First-principles data

TM predicts that CuSiS3 (space group Pmma) has a density of states within about 0.4 eV of the Fermi level of 0.371 states/eV per atom. RS-DDH predicts that HgCd3Se2Te2 (space group Amm2) has a calculated band gap of 0.78 eV. DD-RSH-CAM gives AgLaSr2F8 (space group I4/mmm) a calculated band gap of 9.20 eV. SevenNet-l3i5 (machine-learned potential) predicts that Zn4CuNi2 (space group I4/mmm) (remark: without LO-TO splitting) has a top optical phonon of 273 cm-1. r2SCAN gives InTlSeCl6 (space group I-4) (on the lattice of TlInSeBr6) (remark: without LO-TO splitting) a top optical phonon of 271 cm-1. PBEsol predicts that LuO3 (space group Cmcm) (-2% biaxial strain in the (001) plane) has a density of states within about 0.2 eV of the Fermi level of 0.993 states/eV per atom, an energy relative to the unstrained cell of 2.113 meV/atom and a mean in-plane stress, positive in tension of -1.968 GPa. HSE06 predicts that Ca2Co2Ge2C (space group C2/m) has an energy of formation of -0.18 eV/atom. PET-OMAD-S (machine-learned potential) gives AlGaP2 (space group R-3m) (+3% biaxial strain in the (0001) plane) a lowest optical phonon at the zone centre (negative if imaginary) of 53.44 cm⁻¹. HSE06 gives Mo5Zr2Ta (space group I4/mmm) a lowest optical phonon at the zone centre (negative if imaginary) of 91.12 cm⁻¹. PBEsol predicts that In2TlH3F6 (space group C2/m) has a mean electronic relative permittivity of 2.743 and a long-wavelength refractive index (mean over directions) of 1.656. r2SCAN+D3(BJ)-ATM gives Ba3CaSe4 (space group P4/mmm) a volume of 33.9 Å³/atom. HSE06 gives In4NSb3 (space group P3m1) a volume of 29.8 Å³/atom. SOGGA gives Sr2NbSnO6 (space group I4/m) a density of states within about 0.2 eV of the Fermi level of 0.192 states/eV per atom. MACE-MPA-0 (machine-learned potential) predicts that Al6TiLu (space group P4/mmm) has an energy of formation of -0.38 eV/atom. PBEsol+SOC gives RhW (space group Pmma) (remark: doubtful: differences from other cells or methods may come from unequal k-meshes, smearings or other settings) a lowest optical phonon at the zone centre (negative if imaginary) of 92.59 cm⁻¹. r2SCAN predicts that TaZnAl (space group P4/nmm) has a phonon-limited resistivity at 300 K of 21.2 μΩ cm. PET-OMat-S (machine-learned potential) predicts that W3Ta3N4 (space group P4mm) has an energy of formation of -0.66 eV/atom. PET-OMAD-S (machine-learned potential) gives Pb5SnS2Te4 (space group Pm) (-3.6% biaxial strain in the (100) plane, other dimensions held) a lowest optical phonon at the zone centre (negative if imaginary) of 28.53 cm⁻¹. HSE06 predicts that stannite SnCdCu2S4 has a calculated band gap of 1.19 eV. When SnCdCu2S4 (I-42m) is measured, the band gap is 1.4 eV (tetragonal). PBEsol gives AlGaN2 (space group R3m) (+1% biaxial strain in the (10-10) plane) a calculated band gap of 2.34 eV. HSE06 gives Al6N5As (space group P31m) a calculated smallest direct gap of 4.011 eV. PBEsol+DMFT predicts that Al3Mo (space group P4/mmm) has a largest lasting moment of a d shell in the paramagnet of 0.141 μB, a largest instantaneous moment of a d shell of 1.735 μB and a mass enhancement of the quasiparticles of 1.079. HSE06 gives ZnCdMg4O6 (space group Pm) a highest zone-centre vibration of the computed cell of 690.7 cm⁻¹ and an energy of mixing from Mg5ZnO6 and Cd5ZnO6 in the P-4m2 structure of 11.27 meV/atom. EV93 predicts that HfAl2MgO6 (space group R3) (remark: doubtful) has a hole mass (harmonic mean over directions) of 1.186 m_e.